First-principles data

Formula	System	Theory	Remark	Result
transition structure for RuHCl3(CO)2 formation from RuCl2(CO)2 and HCl by gas-phase oxidative addition	on the singlet potential energy surface	ωB97X-D3(BJ)	-	Cl-H distance (breaking bond) 1.90 Å; Cl-H Mayer bond order (breaking bond) 0.20; Ru-Cl distance (forming bond) 2.32 Å; Ru-Cl Mayer bond order (forming bond) 0.83; Ru-H distance (forming bond) 1.57 Å; Ru-H Mayer bond order (forming bond) 0.69
reactant complex of the gas-phase oxidative addition Ru(acac)2(CO) + HCl → RuH(acac)2Cl(CO)	singlet; acac: acetylacetonate	ωB97X-D3(BJ)	-	Cl-H distance (bond that the reaction breaks) 1.29 Å; Cl-H Mayer bond order (bond that the reaction breaks) 0.93; Ru-Cl distance (bond that the reaction forms) 2.46 Å; Ru-Cl Mayer bond order (bond that the reaction forms) 0.46; Ru-H distance (bond that the reaction forms) 2.77 Å; Ru-H Mayer bond order (bond that the reaction forms) 0.00
gaseous HCl	-	PBE0-D3(BJ)	-	Cl-H distance 1.28 Å
reactant complex of the gas-phase oxidative addition Ir(acac) + HCl → IrH(acac)Cl	singlet; acac: acetylacetonate	ωB97X-D3(BJ)	-	Cl-H distance (bond that the reaction breaks) 1.29 Å; Cl-H Mayer bond order (bond that the reaction breaks) 0.93; Ir-Cl distance (bond that the reaction forms) 2.35 Å; Ir-Cl Mayer bond order (bond that the reaction forms) 0.50; Ir-H distance (bond that the reaction forms) 2.80 Å; Ir-H Mayer bond order (bond that the reaction forms) 0.00
gas-phase oxidative addition Rh(C2H4)2(acac) + HCl → RhH(C2H4)2(acac)Cl	acac: acetylacetonate	ωB97X-D3(BJ)	-	Cl-H distance (broken bond, in the product) 2.73 Å; Cl-H Mayer bond order (broken bond, in the product) 0.00; Rh-Cl distance (new bond in the product) 2.31 Å; Rh-Cl Mayer bond order (new bond in the product) 0.91; Rh-H distance (new bond in the product) 1.54 Å; Rh-H Mayer bond order (new bond in the product) 0.76
the transition state of the gas-phase oxidative addition PtCl2(CO)2 + HCl → PtHCl3(CO)2	singlet path	ωB97X-D3(BJ)	-	Cl-H distance (breaking bond) 1.64 Å; Cl-H Mayer bond order (breaking bond) 0.45; Pt-Cl distance (forming bond) 2.48 Å; Pt-Cl Mayer bond order (forming bond) 0.50; Pt-H distance (forming bond) 1.66 Å; Pt-H Mayer bond order (forming bond) 0.50
the reactant complex of the gas-phase oxidative addition CuCl + HCl → CuHCl2	singlet	ωB97X-D3(BJ)	-	Cl-H distance (bond that the reaction breaks) 1.29 Å; Cl-H Mayer bond order (bond that the reaction breaks) 0.95; Cu-Cl distance (bond that the reaction forms) 2.23 Å; Cu-Cl Mayer bond order (bond that the reaction forms) 0.48; Cu-H distance (bond that the reaction forms) 2.74 Å; Cu-H Mayer bond order (bond that the reaction forms) 0.00
the gas-phase oxidative addition Pt(PF3)3 + HCl → PtHCl(PF3)3	-	ωB97X-D3(BJ)	the path may end in a higher isomer of the product	Cl-H distance (broken bond, in the product) 3.97 Å; Cl-H Mayer bond order (broken bond, in the product) 0.12; Pt-Cl distance (new bond in the product) 2.40 Å; Pt-Cl Mayer bond order (new bond in the product) 0.59; Pt-H distance (new bond in the product) 1.56 Å; Pt-H Mayer bond order (new bond in the product) 0.80
gas-phase oxidative addition Ru(Me-amd)2(CO) + HCl → RuH(Me-amd)2Cl(CO)	Me-amd: N,N'-dimethylacetamidinate	ωB97X-D3(BJ)	a species has a lower, rearranged form	Cl-H distance (broken bond, in the product) 3.57 Å; Cl-H Mayer bond order (broken bond, in the product) 0.00; Ru-Cl distance (new bond in the product) 2.42 Å; Ru-Cl Mayer bond order (new bond in the product) 0.79; Ru-H distance (new bond in the product) 1.54 Å; Ru-H Mayer bond order (new bond in the product) 0.80
gas-phase oxidative addition Rh(C2H4)(acac) + HCl → RhH(C2H4)(acac)Cl	acac: acetylacetonate	ωB97X-D3(BJ)	a species has a lower, rearranged form	Cl-H distance (broken bond, in the product) 2.73 Å; Cl-H Mayer bond order (broken bond, in the product) 0.00; Rh-Cl distance (new bond in the product) 2.28 Å; Rh-Cl Mayer bond order (new bond in the product) 0.91; Rh-H distance (new bond in the product) 1.48 Å; Rh-H Mayer bond order (new bond in the product) 0.94
reactant complex of the gas-phase oxidative addition Rh(C2H4)(acac) + HCl → RhH(C2H4)(acac)Cl	singlet; acac: acetylacetonate	ωB97X-D3(BJ)	-	Cl-H distance (bond that the reaction breaks) 1.29 Å; Cl-H Mayer bond order (bond that the reaction breaks) 0.93; Rh-Cl distance (bond that the reaction forms) 2.39 Å; Rh-Cl Mayer bond order (bond that the reaction forms) 0.42; Rh-H distance (bond that the reaction forms) 2.71 Å; Rh-H Mayer bond order (bond that the reaction forms) 0.00
reactant complex of the gas-phase oxidative addition Rh(acac) + HCl → RhH(acac)Cl	triplet; acac: acetylacetonate	ωB97X-D3(BJ)	-	Cl-H distance (bond that the reaction breaks) 1.30 Å; Cl-H Mayer bond order (bond that the reaction breaks) 0.91; Rh-Cl distance (bond that the reaction forms) 2.51 Å; Rh-Cl Mayer bond order (bond that the reaction forms) 0.38; Rh-H distance (bond that the reaction forms) 2.62 Å; Rh-H Mayer bond order (bond that the reaction forms) 0.00
reactant complex of the gas-phase oxidative addition Pt(CH3)2(cod) + HCl → PtH(CH3)2(cod)Cl	singlet; cod: 1,5-cyclooctadiene	ωB97X-D3(BJ)	-	Cl-H distance (bond that the reaction breaks) 1.31 Å; Cl-H Mayer bond order (bond that the reaction breaks) 0.82; Pt-Cl distance (bond that the reaction forms) 3.55 Å; Pt-Cl Mayer bond order (bond that the reaction forms) 0.11; Pt-H distance (bond that the reaction forms) 2.26 Å; Pt-H Mayer bond order (bond that the reaction forms) 0.09
the reactant complex of the gas-phase oxidative addition PtCl2(CO) + HCl → PtHCl3(CO)	singlet	ωB97X-D3(BJ)	-	Cl-H distance (bond that the reaction breaks) 1.30 Å; Cl-H Mayer bond order (bond that the reaction breaks) 0.90; Pt-Cl distance (bond that the reaction forms) 2.40 Å; Pt-Cl Mayer bond order (bond that the reaction forms) 0.44; Pt-H distance (bond that the reaction forms) 2.73 Å; Pt-H Mayer bond order (bond that the reaction forms) 0.00
reactant complex for gas-phase oxidative addition of HCl to IrCl3 to give IrHCl4	triplet electronic state	ωB97X-D3(BJ)	-	Cl-H distance (bond that the reaction breaks) 1.30 Å; Cl-H Mayer bond order (bond that the reaction breaks) 0.90; Ir-Cl distance (bond that the reaction forms) 2.39 Å; Ir-Cl Mayer bond order (bond that the reaction forms) 0.49; Ir-H distance (bond that the reaction forms) 2.78 Å; Ir-H Mayer bond order (bond that the reaction forms) 0.00
transition state of the gas-phase oxidative addition Ir(Me-amd)(CO)2 + HCl → IrH(Me-amd)Cl(CO)2	singlet path; Me-amd: N,N'-dimethylacetamidinate	ωB97X-D3(BJ)	-	Cl-H distance (breaking bond) 1.78 Å; Cl-H Mayer bond order (breaking bond) 0.32; Ir-Cl distance (forming bond) 2.71 Å; Ir-Cl Mayer bond order (forming bond) 0.40; Ir-H distance (forming bond) 1.60 Å; Ir-H Mayer bond order (forming bond) 0.64